A Zn atom (bonded to 5 O; 3.68 Å from the defect) at interstitial H (charge -1; as H on metal; nearest metals Zn at 1.7 Å, Zn at 1.8 Å, In at 2.2 Å, Zn at 2.5 Å and In at 3.2 Å) in a-InGaZnO4 was studied in HSE06 on r²SCAN geometries (remark: such values missed their lab check; a learned potential made the glass; usually not the lowest form at this charge), where its nuclear quadrupole coupling constant C_Q of ⁶⁷Zn equals -18.6 MHz.